First-principles data

[r²SCAN] Sr₃AlSbO₇ (space group I4mm): number of electrons in occupied 2p states per O atom = 5.2, centroid of the occupied O 2p PDOS (E_VBM = 0) = -2.83 eV